According to PBEsol, In2Ag3Cu3 [R-3m] (+1.5% biaxial strain in the (10-10) plane) (remark: doubtful: the k-mesh, or the interpolation on it, may be too coarse) has a density of states within about 0.2 eV of the Fermi energy of 0.296 states/eV per atom.
According to HSE06, Mo2Ti2HfN5 [R3m] has a density of states within about 0.2 eV of the Fermi energy of 0.363 states/eV per atom.